Calculated properties

Task: estimate the rev-vdW-DF2//r2SCAN+rVV10 result for atomic N adsorbed on 4H-SiC(0001), with one H on each top Si atom (1.02/nm² coverage) (remark: not checked against measurements; at best metastable, as a reacted form is lower in r2SCAN+rVV10; a bond of the surface opens).
Answer: adsorption energy E_ads (negative = exothermic) -2.11 eV and adsorption energy per half N₂ molecule consumed, free N₂ as reference 3.05 eV

Task: estimate the PBE0-D3(BJ)//ωB97X-D3(BJ) result for the gas-phase dissociation isoprene → CH2CHCCH2 + CH3 (parent molecule: 2-methyl-1,3-butadiene) (remark: not checked against measurements).
Answer: bond cleavage energy at 0 K 3.70 eV

Q: What does ωB97M(2)//PBE0-D3(BJ) give for the gas-phase reaction Ti2I8 → 2 TiI4 (remark: not checked against measurements)?
A: The dissociation enthalpy ΔH_diss at 298 K is 20.6 kJ mol⁻¹.

Task: estimate the DFT-PBEsol result for Ir on W's site at the 1/2⟨111⟩ screw dislocation in W [Im-3m] (Burgers vector 1/2⟨111⟩, line along ⟨111⟩, one defect per 8.2 Å of line) (remark: the same calculation in r2SCAN missed its lab check).
Answer: defect–dislocation binding energy, positive for attraction 1.11 eV